Simulation summary

| Crystal | Space group | Method | Calculated density [g/cm^3] | Decomposition energy (negative if stable) [meV/atom] | Cohesive energy (E_coh) [eV/atom] | N(EF) [per eV per atom] |
|---|---|---|---|---|---|---|
| Cu4(SO4)Te | #1 | r2SCAN+rVV10 | 5.93 | 117 | 4.01 | 0.12 |
| Al2WO5 | C2 | r2SCAN meta-GGA | 6.95 | 66 | 6.47 | 0.05 |